Computed values

Formula  Symmetry  System  Functional  WF [eV]
Ni3Cu (110)  P4/mmm  film thickness 5.2 Å  DFT (r2SCAN)  4.88